DFT results

With hybrid DFT (HSE06), we obtain for TaWRu4Pt2 (I4/mmm) a formation energy from the elements of -0.4 eV per atom.